DFT results

Crystal & System & Functional & Mean Bader charge of Eu [e] & Mean Bader charge of Hf [e] & Mean Bader charge of Zr [e] & Mean Bader charge of O [e] \\
\hline
monoclinic (P21/c) Hf0.5Zr0.5O2 with Eu on 18.8% of the cation sites and compensating vacancies on 4.69% of the O sites & stress-free, one quasi-random Hf13Zr13Eu6O61 cell & r2SCAN+rVV10 & 2.20 & 2.72 & 2.66 & -1.36 \\